Simulation summary

With optB88-vdW//rev-vdW-DF2, we obtain for the decomposition of surface-bound CH3OH to surface-bound CH2OH and H on Mo(321) with 9.0 coadsorbed CO per nm² (1.11 nm² surface supercell) (remark: the same calculation in rev-vdW-DF2 missed its lab check on clean surfaces' barriers; the layer rearranges into a higher form than its reference, and a lower one may exist; the layer has a lower arrangement that the search missed; the search may have missed a lower arrangement of the layer) an Ea,rev (from separately adsorbed products) of 1.08 eV.
Calculations on the splitting of adsorbed SiF4 into adsorbed SiF3 and one fluorine adatom on Si-terminated Mo3Si(110) with silicon predeposited at an areal density of 14.8 atoms/nm² (1.35 nm² surface supercell) with RPBE//rev-vdW-DF2 (remark: the surface itself rearranges; the layer rearranges into a higher form than its reference, and a lower one may exist; an adsorbed state may be short-lived; the layer has a lower arrangement that the search missed) yield an Ea,rev (from separately adsorbed products) of 1.83 eV.